DFT results

1. AgCuAl6 (P-6m2), at 2.5 GPa: r2SCAN meta-GGA density of electronic states g(E) within roughly 0.2 eV on either side of the Fermi level 0.399 states/eV per atom
2. rhombohedral Hf3ZrCN3 (#160), +1% uniaxial deformation along [0001], cell otherwise fixed: DFT-LDA density of electronic states g(E) within roughly 0.2 eV on either side of the Fermi level 0.276 states/eV per atom, strain-induced change in total energy 1.765 meV/atom, uniaxial stress (tension positive) 4.780 GPa
3. Ga3AlN3P (P3m1): DFT-LDA density of electronic states g(E) within roughly 0.2 eV on either side of the Fermi level 0.057 states/eV per atom
4. PtNiGeSi (P4mm): DFT (PBE) (remark: doubtful) density of electronic states g(E) within roughly 0.2 eV on either side of the Fermi level 0.228 states/eV per atom
5. orthorhombic FeCoF2Cl2 (#65): DFT (PBEsol) density of electronic states g(E) within roughly 0.2 eV on either side of the Fermi level 1.319 states/eV per atom, near-E_F spin polarization 21.40 %, maximum spin magnetic moment on a single atom 3.540 Bohr magnetons
6. tetragonal NaPd3 (#139): DFT (PBEsol) density of electronic states g(E) within roughly 0.2 eV on either side of the Fermi level 1.151 states/eV per atom, average Fermi velocity 2.150 10⁵ m/s
7. trigonal Ag2CoAl (#156), 2.5 GPa: BLYP density of electronic states g(E) within roughly 0.2 eV on either side of the Fermi level 0.645 states/eV per atom, near-E_F spin polarization -35.93 %, maximum spin magnetic moment on a single atom 1.117 Bohr magnetons
8. YZnSn (Ima2): WC density of electronic states g(E) within roughly 0.2 eV on either side of the Fermi level 0.603 states/eV per atom
9. trigonal IrAl (#156), -2% isotropic strain within the (0001) plane: r2SCAN meta-GGA density of electronic states g(E) within roughly 0.2 eV on either side of the Fermi level 0.512 states/eV per atom
10. orthorhombic FeCoB2 (#38), +4.5% shear deformation between [001] and [100]: r2SCAN meta-GGA density of electronic states g(E) within roughly 0.2 eV on either side of the Fermi level 0.526 states/eV per atom, average Fermi velocity 2.363 10⁵ m/s, near-E_F spin polarization -29.61 %, maximum spin magnetic moment on a single atom 1.536 Bohr magnetons
11. orthorhombic Ni3Cu3Sn2 (#38), +2.4% isotropic strain within the (100) plane: DFT-LDA density of electronic states g(E) within roughly 0.2 eV on either side of the Fermi level 0.580 states/eV per atom
12. tetragonal Ba2RuNbO6 (#123), +3% (110) biaxial strain, out-of-plane dimension fixed: DFT (PBEsol) density of electronic states g(E) within roughly 0.2 eV on either side of the Fermi level 0.317 states/eV per atom, near-E_F spin polarization -20.65 %, maximum spin magnetic moment on a single atom 0.648 Bohr magnetons, strain-induced change in total energy 28.39 meV/atom, average in-plane stress (tensile positive) 10.85 GPa